## rhombohedral LaSrTe$_2$ (space group R$\bar{3}$m, #166)
r²SCAN+rVV10 results
imaginary part of the dielectric constant due to interband transitions at 3 eV: 2.9
imaginary part of the dielectric constant due to interband transitions at 5 eV: 7.5